DFT (r2SCAN) gives InLiSe2 (space group #166) a difference 1/ε∞ − 1/ε0 behind the cooling of 0.1021.
DD-r²SCANH with spin-orbit coupling predicts that Bi2F8O4Pb5 (space group #2) has an excess of the least direct gap over the band gap by DD-r2SCANH of 0.05 eV.